formula, system, method, remark, result
"SiMe4 adsorbed on hydroxylated bixbyite Y2O3(111), with 3.1 bridging OH per nm²", "coverage 0.52 per nm², intact", r2SCAN+rVV10, not checked against measurements, E_ad (negative values indicate attraction to the surface) -0.58 eV
Si-alloyed polar Pca2₁ HfO2 with Si on 6.25% of cation sites, "(001) film, ε_xx = ε_yy = -2%, single SQS cell (Hf30Si2O64)", r2SCAN+rVV10, -, ρ 10.410 g/cm3; effective infrared-active mode frequency 300 cm⁻¹